DFT results

When VWMoMn (space group P42/mmc) (uniaxial strain ε = -1% along [001]) is calculated with r2SCAN, the average transverse strain is 0.237 %.

We ran r2SCAN on Ni2B (dinickel boride) (space group I4/mcm) (uniaxial strain ε = +1% along [001]) and found that its average transverse strain is -0.270 %.